Computed values

| compound | case | method | remark | r(Si–F) (newly formed bond, product) [Å] |
|---|---|---|---|---|
| a-SiO2 slab carrying 1.4 free OH per nm² of surface | etch step (*O)3Si(OH) + HF(g) + HF(g) → (*O)3SiF + HF(g) + H2O(g) (HF replacing OH, with a second HF as the proton's relay), reaction site: Si, initial bonds to O: 1.62, 1.64, 1.64 and 1.66 Å, bond broken: 1.62 Å, cell area: 1.45 nm² | r²SCAN+rVV10 | one patch of a glass that a learned potential made; one site of one small amorphous model; other bonds change too; the surface is metastable, as it has a lower form | 1.58 |